First-principles data

compound; system; theory; remark; result
thermal ALD of RuAl on Al-terminated RuAl(100) from RuCl4, then Al(C2H5)3; doses: 10 Pa for 2 s then 100 Pa for 10 s, with 5 s purges; a mean-field microkinetic model on RPBE//rev-vdW-DF2 (worse than guessing on published processes); "this model missed its lab check; growth from the precursor alone may be false; no growth of RuAl; that may be false, as this functional puts deposition too far uphill"; "net number of Al atoms deposited per unit area per cycle at 100 °C 0.00 atoms/nm²; net number of Ru atoms deposited per unit area per cycle at 100 °C 0.00 atoms/nm²"
TaBr5/AlCl3/H2 thermal ALD of Al3Ta (dosed in that order) on Al-terminated Al3Ta(110); doses: 10 Pa for 2 s then 100 Pa for 10 s then 100 Pa for 10 s, with 5 s purges; a mean-field microkinetic model on optB88-vdW//rev-vdW-DF2 (worse than guessing on published processes); "this model missed its lab check; saturation is unsure, as dense layers rebuild the surface; no growth of Al3Ta; that may be false, as this functional puts deposition too far uphill; not yet steady"; "net number of Al atoms deposited per unit area per cycle at 100 °C -0.034 atoms/nm²; net number of Ta atoms deposited per unit area per cycle at 100 °C 0.020 atoms/nm²"
IrH(PF3)4/Al(CH3CH(CH2)CH3)3 thermal ALD process for IrAl on Al/Ir-terminated IrAl(110); doses: 10 Pa for 2 s then 100 Pa for 10 s, with 5 s purges; a mean-field microkinetic model on RPBE//rev-vdW-DF2 (worse than guessing on published processes); "this model missed its lab check; growth from the precursor alone may be false; no growth of IrAl; that may be false, as this functional puts deposition too far uphill"; "net number of Al atoms deposited per unit area per cycle at 100 °C 0.00 atoms/nm²; net number of Ir atoms deposited per unit area per cycle at 100 °C 0.00 atoms/nm²; net number of Al atoms deposited per unit area per cycle at 200 °C 0.00 atoms/nm²; net number of Ir atoms deposited per unit area per cycle at 200 °C 0.00 atoms/nm²; net number of Al atoms deposited per unit area per cycle at 300 °C 0.00 atoms/nm²; net number of Ir atoms deposited per unit area per cycle at 300 °C 0.00 atoms/nm²"
thermal atomic layer deposition of Al3Ti from Ti(CH3)Cl3 followed by AlH(CH3)2 on the Al-terminated Al3Ti(110) surface; doses: 10 Pa for 2 s then 100 Pa for 10 s, with 5 s purges; a mean-field microkinetic model on optB88-vdW//rev-vdW-DF2 (worse than guessing on published processes); "this model missed its lab check; the model has no sink for the precursor's carbon, so any that stays limits growth; saturation is unsure, as dense layers rebuild the surface; the cycles deposit an excess of the co-reactant's metal, off the film's composition, with solid Al4C3 favoured; the co-reactant alone keeps depositing its own metal"; "net number of Al atoms deposited per unit area per cycle at 100 °C 120 atoms/nm²; net number of Ti atoms deposited per unit area per cycle at 100 °C 1.2 atoms/nm²"
thermal ALD of CoAl on Al/Co-terminated CoAl(110) from CoCp(CO)2, then AlH(CH3)2; doses: 10 Pa for 2 s then 100 Pa for 10 s, with 5 s purges; a mean-field microkinetic model on r2SCAN+rVV10//rev-vdW-DF2 (worse than guessing on published processes); "this model missed its lab check; the model has no sink for the precursor's carbon, so any that stays limits growth; the slab's lower magnetic state isn't used; no growth of CoAl, with solid C favoured; that may be false, as this functional puts deposition too far uphill"; "net number of Al atoms deposited per unit area per cycle at 100 °C 0.00 atoms/nm²; net number of Co atoms deposited per unit area per cycle at 100 °C 0.00 atoms/nm²"
thermal ALD of NiAl on Al/Ni-terminated NiAl(110) from Ni(tmeda)Cl2, then AlH(CH3)2; doses: 10 Pa for 2 s then 100 Pa for 10 s, with 5 s purges, tmeda: tetramethylethylenediamine; a mean-field microkinetic model on r2SCAN+rVV10//rev-vdW-DF2 (worse than guessing on published processes); "this model missed its lab check; the model has no sink for the precursor's carbon, so any that stays limits growth; the precursor may be bound too weakly, as this method favours another spin; saturation is unsure, as dense layers rebuild the surface; no growth of NiAl, with solid C favoured; that may be false, as this functional puts deposition too far uphill"; "net number of Al atoms deposited per unit area per cycle at 100 °C 0.00 atoms/nm²; net number of Ni atoms deposited per unit area per cycle at 100 °C 0.00 atoms/nm²; net number of Al atoms deposited per unit area per cycle at 200 °C 0.00 atoms/nm²; net number of Ni atoms deposited per unit area per cycle at 200 °C 0.00 atoms/nm²"
thermal Al3Sc ALD (substrate: Al/Sc-terminated Al3Sc(111), pulse sequence: ScCl3, Al(N(CH3)2)3, H2); doses: 10 Pa for 2 s then 100 Pa for 10 s then 100 Pa for 10 s, with 5 s purges; a mean-field microkinetic model on r2SCAN+rVV10//rev-vdW-DF2 (worse than guessing on published processes); "this model missed its lab check; saturation is unsure, as dense layers rebuild the surface; no growth of Al3Sc, with solid ScN favoured; that may be false, as this functional puts deposition too far uphill"; "net number of Al atoms deposited per unit area per cycle at 100 °C 0.00 atoms/nm²; net number of Sc atoms deposited per unit area per cycle at 100 °C 0.00 atoms/nm²"
thermal ALD of RhAl with Rh(acac)(CO)2 as the rhodium precursor, followed by Al(CH3)3 and finally H2, on the Al/Rh termination of RhAl(110); doses: 10 Pa for 2 s then 100 Pa for 10 s then 100 Pa for 10 s, with 5 s purges, acac: acetylacetonate; a mean-field microkinetic model on optB88-vdW//rev-vdW-DF2 (worse than guessing on published processes); "this model missed its lab check; the model has no sink for the precursor's carbon, so any that stays limits growth; saturation is unsure, as dense layers rebuild the surface; self-limited growth, with solid Al2O3 favoured; the cycles swing, perhaps falsely, and their mean is taken"; "net number of Al atoms deposited per unit area per cycle at 300 °C 0.35 atoms/nm²; net number of Rh atoms deposited per unit area per cycle at 300 °C 0.34 atoms/nm²"